{"formula": "CpIr(CO)2/purge/H2O/purge sequence for thermal Ir ALD on Ir(211)", "case": "doses: 10 Pa for 2 s then 100 Pa for 10 s, with 5 s purges", "xc": "a mean-field microkinetic model on RPBE//rev-vdW-DF2 (worse than guessing on published processes)", "remark": "this model missed its lab check; every site acts as a step edge in the model; the precursor already loosens a ligand as it lands; the model has no sink for the precursor's carbon, so any that stays limits growth; no growth of Ir, with solid C favoured; that may be false, as this functional puts deposition too far uphill; not yet steady", "net growth per cycle (GPC) of Ir at 100 °C [atoms/nm²]": 0.023, "net growth per cycle (GPC) of Ir at 200 °C [atoms/nm²]": 0.0060}